Q: What does r2SCAN on HSE06 geometries give for Cu$_{\mathrm{i}}$ in low quartz (SiO$_2$) (charge state 0, total spin 1/2, approximate point group C2) (remark: this charge is never the stable one)?
A: The net spin on all the Cu atoms is 0.35 electrons, the net spin on all the O atoms is 0.46 electrons and the net spin on all the Si atoms is 0.19 electrons.

Task: estimate the HSE06 result for Cu$_{\mathrm{Ti}}$ in rutile TiO$_2$ (paramagnetic S = 1/2 center, net charge -2, roughly C2h geometry).
Answer: net spin on all the Cu atoms 0.78 electrons, net spin on all the O atoms 0.22 electrons and net spin on all the Ti atoms 0.00 electrons